Computed values

rev-vdW-DF2 predicts that cyclo[CH(SiI3)CHCHCHCH] adsorbed on the mixed Ru/Si-terminated (110) surface of CsCl-type RuSi (remark: this method missed its lab check on binding energies) has a G_ads (harmonic), 10 Pa, 200 °C of 0.00 eV, a G_ads (harmonic), 10 Pa, 300 °C of 0.32 eV and a G_ads (harmonic), 10 Pa, 400 °C of 0.65 eV. PBEsol on HSE06 geometries gives substitutional aluminum on the silicon site (Al(Si)) in α-quartz silicon dioxide (space group P3_221) (charge +1, spin 1, about C2 symmetry, nucleus: O with 1 Si at 1.60 Å and 1 Al at 1.67 Å, 2.79 Å from the atom with the most spin, mean of 2 alike) (remark: HSE06, which gave the structure, may spread the hole too far) a ¹⁷O isotropic hyperfine coupling constant of -3.56 MHz, an A_dip(¹⁷O) (A∥ = A_iso + 2A_dip) of -6.43 MHz, an e²qQ/h for ¹⁷O of -2.41 MHz and a ∫(ρ↑ − ρ↓) dV over the atom's Voronoi cell of 0.164 electrons. rev-vdW-DF2 predicts that protonation of adsorbed acac by H2O* to form Hacac* and OH* on Co(0001) (Hacac: acetylacetone (enol), acac: acetylacetonate) has an oxygen-hydrogen distance in the activated complex (bond being broken) of 1.29 Å, a d(O–H) at the transition state for the incipient bond of 1.15 Å, a transition-state imaginary-mode wavenumber with immobile slab atoms, sign dropped of 494 cm⁻¹, a net adsorbate charge at the transition state from Bader analysis of -1.22 e and a ΔZPE‡ (forward) of -0.09 eV. transition-state theory on r2SCAN+rVV10 gives trimethylaluminium adsorbed on a full inhibitor layer of bis(dimethylamino)dimethylsilane (bound by SiMe2(NMe2)2 → SiC4H12N* + C2H6N*; 1.3 per nm²), less one molecule per cell, on clean tungsten (110) surface (1.48 nm² cell, gas at 10 Pa) (remark: not checked against measurements; with estimated vibrations) a log10 of the equilibrium fractional coverage of the molecular (non-dissociated) precursor state at 250 °C, ignoring its reactions of 0.0. r2SCAN + T-matrix and Boltzmann transport gives As on N's site in BN (space group F-43m) (charge +2, no free-carrier scattering, 1e20 defects/cm³) (remark: this method missed its lab check on dopants that give free carriers; rough, as its electronic state depends on the k-points; the force constants are rough) a LTC at room temperature with the defect modelled solely by its mass difference ΔM of 346 W/(m K). ωB97M-V//PBE0-D3(BJ) gives the gas-phase reaction Te(SiH3)Cl → TeCl + SiH3 (remark: spin-orbit coupling is treated only roughly) an enthalpy of bond dissociation at 298 K of 245.1 kJ mol⁻¹, a Gibbs energy change on reaction at 298 K and 1 bar of 204 kJ mol⁻¹, a Gibbs energy change on reaction at 500 K and 1 bar of 175 kJ mol⁻¹ and a Gibbs energy change on reaction at 700 K and 1 bar of 147 kJ mol⁻¹. a mean-field microkinetic model on rev-vdW-DF2 (worse than guessing on published processes) gives thermal atomic layer deposition of Ru on Ru(0001) from RuO4 and HCOOH, with RuO4 dosed first (doses: 10 Pa for 2 s then 100 Pa for 10 s, with 5 s purges) (remark: this model missed its lab check; the precursor may go on decomposing, so the real window may end far lower; the film may be impure) a bottom of the ALD process temperature window, scan of 50–400 °C of 225 °C and an atomic layer deposition window, upper temperature (scanned 50–400 °C) of 400 °C. rev-vdW-DF2 predicts that the TS for inward diffusion of P at Ir(111) (1.7 P atoms/nm², between its most stable site on the surface and that 2.15 to 4.3 Å deep) (remark: the saddle leads to a state with a displaced host atom) has a height h of P above the top atoms of the bare surface of 0.43 Å, a minimum P–Ir interatomic distance of 2.15 Å and a q_Bader(P) of 0.33 e. ωB97M-V/SMD//B3LYP-D4 gives the breaking of the silicon-silicon bond in SiH2(OH)-Si(OH)3 (a molecular model of silicon) by the F⁻ ion in water (3 further explicit waters, etchant at 1 mol/L, associative path) (remark: this method missed its lab check; the vibrations don't confirm a saddle) a ΔG_TS1 relative to the sum of the isolated reactants (Si–F bond making, T = 25 °C) of 36.9 kJ mol⁻¹. LAK gives NiLaSi2 (space group Cmcm) (r2SCAN structure, axes c < a < b) an average Fermi velocity of 5.91 ×10⁵ m/s. harmonic transition-state theory on rev-vdW-DF2 gives the dissociation of adsorbed Ta(NH2)(HI)I to adsorbed Ta(NH2)I and HI on N-terminated ε-TaN(10-11) (remark: this method missed its lab check on barriers; only an estimate, as no saddle converged) a decadic logarithm of the forward rate coefficient in s⁻¹ at 200 °C of 9.8, a decadic logarithm of the forward rate coefficient in s⁻¹ at 300 °C of 10.3, a decadic logarithm of the forward rate coefficient in s⁻¹ at 400 °C of 10.7 and a log10(k_rev/s⁻¹) at 300 °C, per site at unit coverages of 6.7. DFT-HSE06 gives tetragonal (P42/nmc) Hf0.5Zr0.5O2 with Fe on 12.5% of the cation sites and compensating vacancies on 3.12% of the O sites (stress-free, one quasi-random Hf14Zr14Fe4O62 cell) (remark: not checked against measurements; the tetragonal cell is distorted, and is tetragonal only on average) a shortest lattice parameter of the pseudocubic cell of 5.060 Å, a second-longest pseudocubic lattice parameter of 5.083 Å and a length of the longest pseudocubic cell edge of 5.150 Å.